{"compound": "H2O2 adsorbed on amorphous SiO2 with 4.1 Si-CH3 per nm²", "system": "coverage 0.69 per nm², intact", "method": "r²SCAN+rVV10", "remark": "not checked against measurements; one small patch, and a learned potential made the glass; at best metastable, as a reacted form is lower in r2SCAN+rVV10", "adsorption energy, negative when adsorption is favourable [eV]": -0.57}
{"compound": "amorphous Si3N4 with surface densities of 4.3 NH2 and 4.3 NH per nm²", "system": "reaction N-H* + Ru(tmm)(CO)3 → N-Ru(CO)3(tmm·H)* (Ru(tmm)(CO)3 = tricarbonyl(trimethylenemethane)ruthenium) at a full inhibitor layer of HCOOH (bound by HCOOH + NH2* → CHO2* + NH3; 4.3 per nm²), A = 1.16 nm² per cell", "method": "HSE06-D3(BJ)//r²SCAN+rVV10", "remark": "not checked against measurements; from a constrained structure, not a true saddle; its edge-sharing tetrahedra may be unusually reactive; one patch of a glass that a learned potential made; the slab has a lower form; the true top may be higher", "TS energy relative to separated reactants [eV]": 0.86, "reaction barrier from the adsorbed state [eV]": 1.51, "shift of the transition-state energy by the inhibitor, inhibited less uninhibited surface, each at its best site [eV]": 0.51}
{"compound": "hydrogenated amorphous silicon carbonitride (SiCN:H) with 39% H (modelled as Si36N22C28H54)", "system": "reaction Si-N + CH3OH → Si-OCH3 + H-N of one molecule with one Si-N bond, mean over 3 typical bonds", "method": "r²SCAN on r²SCAN+rVV10 geometries", "remark": "the same calculation in r2SCAN+rVV10 missed its lab check on reaction energies; the glass is a bond-switching model; at some sites the attacked bond doesn't fully break", "reaction energy ΔE referenced to the isolated molecule and the bare glass, negative if favorable [eV]": 1.26}
{"compound": "hydroxylated α-Al2O3(0001), with 15.3 bridging OH per nm²", "system": "surface Al atom (bonded to 5 O; 1.4 Å below the adsorbate-free surface's top heavy atom) beside the adsorbed product of the step O-MoF5* + H2O → O-MoF4(OH)* + HF (earlier: MoF6 binds at O-H and loses F as HF), coverage 0.73 per nm²", "method": "HSE06 ΔSCF on r²SCAN+rVV10 geometries", "remark": "its lab check passed, but had no case like this; the product may have lower forms", "Al 2p3/2 core-level shift with respect to the substrate line [eV]": 0.57}
{"compound": "clean RuAl(110)", "system": "N atom (in C4H11NSi; bonded to 2 C and Si, and to Al of the surface) of reacted SiH3(NEt2) (split into C4H11NSi (on Al and Ru) and 2 × H (on Ru)), areal coverage of 1.00 per square nanometer", "method": "r²SCAN ΔSCF on r²SCAN+rVV10 geometries", "remark": "not checked against measurements; other products may be lower", "core-level N 1s binding-energy shift (relative to N bonded to 2 C and Si in gaseous SiH3(NEt2), after adding the adsorbate-free surface's work function) [eV]": -0.85, "initial-state part of the N 1s shift (relative to N bonded to 2 C and Si in gaseous SiH3(NEt2), after adding the adsorbate-free surface's work function) [eV]": 1.71, "final-state (screening) part of the N 1s shift (relative to N bonded to 2 C and Si in gaseous SiH3(NEt2), after adding the adsorbate-free surface's work function) [eV]": -2.56}
{"compound": "bare cubic TaN(100), distorted", "system": "reaction MoO2Cl2 → MoOCl2* + O*, 1.54 nm² slab cell, gas phase at 10 Pa", "method": "transition-state theory on r²SCAN+rVV10", "remark": "this method missed its lab check on sticking probabilities; a higher saddle may lie on the way; a structure isn't fully relaxed; its electronic state is in doubt; other bonds change too; the ideal slab's distortion is peculiar to this cell; the product can fall back, so it assumes a further step that takes 1 s; the product is barely a minimum; the saddle may be that of another motion; with estimated vibrations", "common logarithm of the net per-site reaction rate in s⁻¹ at 150 °C, competition from other reactions ignored": -15.4, "common logarithm of the net per-site reaction rate in s⁻¹ at 250 °C, competition from other reactions ignored": -12.4, "common logarithm of the net per-site reaction rate in s⁻¹ at 350 °C, competition from other reactions ignored": -10.3, "common logarithm of the net per-site reaction rate in s⁻¹ at 450 °C, competition from other reactions ignored": -8.8}
{"compound": "Ce-doped polar orthorhombic Hf0.25Zr0.75O2 (Pca2₁) with Ce on 3.12% of cation sites", "system": "no applied stress, one SQS realization with cell contents Zr24Hf7CeO64", "method": "HSE06 hybrid DFT", "remark": "not checked against measurements", "calculated band gap Eg (counting any defect levels) [eV]": 4.15}
{"compound": "homoepitaxial Ru adatom at the A step of Ru(0001) (square microfacet, Sn in every third edge site)", "method": "transition-state theory on PBEsol", "remark": "the same calculation in r2SCAN+rVV10 missed its lab check on barriers; the adatom is metastable, as it's lower once it enters or rearranges the surface; functionals disagree on its spin; the added element's arrangement is assumed", "periphery-diffusion hopping rate per path along the foot of the step at 25 °C [s⁻¹]": 4.9e-15, "periphery-diffusion hopping rate per path along the foot of the step at 100 °C [s⁻¹]": 1.4e-09, "periphery-diffusion hopping rate per path along the foot of the step at 250 °C [s⁻¹]": 0.0023, "periphery-diffusion hopping rate per path along the foot of the step at 400 °C [s⁻¹]": 6.4}
{"compound": "amorphous InGaO_x (In/Ga = 1/1)", "system": "O atom (neighbours Ga at 1.88 Å (which has 4 O), Ga at 1.89 Å (4 O), In at 2.08 Å (5 O); 2.37 Å from the defect) at interstitial H (charge -1; as H on metal; nearest metals Ga at 1.7 Å, Ga at 2.2 Å, In at 2.3 Å, In at 2.9 Å and Ga at 3.1 Å)", "method": "r2SCAN meta-GGA", "remark": "such values missed their lab check; a learned potential made the glass; usually not the lowest form at this charge; includes a lasting rearrangement of the glass", "¹⁷O quadrupole coupling C_Q (eQV_zz/h) [MHz]": 4.81, "EFG asymmetry parameter η": 0.60}
{"compound": "gas-phase dissociative ionization e⁻ + Hf(OMe)4(NHMe2) → Hf(OMe)4⁺ + HNMe2 + 2 e⁻", "method": "ωB97M-V//ωB97X-D3(BJ)", "remark": "not checked against measurements", "Eth (thermochemical, 0 K) [eV]": 9.91}
{"compound": "Σ3 (110) twist grain boundary in bcc Mo", "method": "r2SCAN meta-GGA", "min. Mo-Mo interatomic distance, d_min [Å]": 2.70}
{"compound": "amorphous In-Ga-Zn oxide (In:Ga:Zn = 4:1:1)", "system": "O atom (bonded to 2 In and 1 Ga; 2.07 Å from the defect) at an O vacancy (charge +2; the missing O was bonded to 3 In and 1 Ga; nearest metals Ga at 2.1 Å, In at 2.5 Å, In at 2.5 Å, In at 2.6 Å and Zn at 2.8 Å)", "method": "r2SCAN meta-GGA", "remark": "not checked against measurements; a learned potential made the glass; without the cell's charged background, about 0.2 eV higher per unit of positive charge; with the core hole its sign may differ", "initial-state O 1s binding energy relative to the average for oxygen in the defect-free film [eV]": 0.45, "O 1s BE shift (initial state only, same atom, defective minus pristine) [eV]": 0.55}
{"compound": "a-InGaZnO4 (cooling rate 3 K/ps)", "system": "Ga atom (bonded to 4 O; to 5 O without the defect; 2.38 Å from the defect) at an O vacancy (charge 0; the missing O was bonded to 1 In and 2 Ga; nearest metals Ga at 1.7 Å, In at 1.9 Å, Ga at 2.4 Å, In at 3.3 Å and Ga at 3.4 Å)", "method": "r2SCAN meta-GGA", "remark": "not checked against measurements; a learned potential made the glass; with the core hole its sign may differ", "initial-state Ga 1s binding energy relative to the average for gallium in the defect-free film [eV]": 0.76, "Ga 1s BE shift (initial state only, same atom, defective minus pristine) [eV]": 0.36}
{"compound": "substrate-free HfO2 film 8 cation layers thick, cut parallel to the (100) plane of the tetragonal P42/nmc crystal", "system": "indices based on a 3.6 × 3.6 × 5.2 Å unit cell, -3% in-plane biaxial strain, no adsorbates", "method": "r²SCAN+rVV10", "remark": "this method missed its lab check; the film left that phase as it relaxed, and what it became depends on the search", "percent change in the distance between cation planes 1 and 2 with respect to the bulk (counting inward from each surface and averaging the two) [%]": 0.7, "percent change in the distance between cation planes 2 and 3 with respect to the bulk (counting inward from each surface and averaging the two) [%]": 9.9, "percent change in the distance between cation planes 3 and 4 with respect to the bulk (counting inward from each surface and averaging the two) [%]": 10.1, "percent change in the distance between cation planes 4 and 5 with respect to the bulk (counting inward from each surface and averaging the two) [%]": 7.8}
{"compound": "the reaction CHCCHCHCCH* → CHCCHCHC* + CH* on W(110)", "method": "r²SCAN+rVV10//rev-vdW-DF2", "remark": "the same calculation in rev-vdW-DF2 missed its lab check", "activation energy from the adsorbed reactant [eV]": 0.99, "apparent activation energy relative to the gas-phase reactant [eV]": -8.47}
{"compound": "amorphous Si2N2O network", "system": "reaction Si-N + H2O → Si-OH + H-N of one molecule with one Si-N bond, single typical site: bond length 1.75 Å, Si under attack with 4 N neighbors, departing N with 3 Si neighbors and angles to the bond of 90° and 151°", "method": "r²SCAN+rVV10", "remark": "barely checked against measurements; a learned potential made the glass; probably about 0.2 eV too low, to judge by coupled cluster on molecules", "reaction barrier measured from the free molecule and the empty glass [eV]": 2.36}